Calculated properties

Compound	Symmetry	Case	Theory	Surface energy [J/m2]
monoclinic Zn$_{3}$Sb$_{2}$O$_{8}$	C2/c, no. 15	(111) surface plane	r2SCAN	0.94